Formula & Space group & Method & Result \\
\hline
HgCd5O6 & C2/m & HSE & theoretical least direct gap 0.32 eV; theoretical band gap with spin-orbit coupling 0.23 eV; density 8.98 g/cm³; energy above competing phases 53 meV/atom \\
Sc$_3$AlN & Pm$\bar{3}$m & r²SCAN & net moment 0.0 μB/atom \\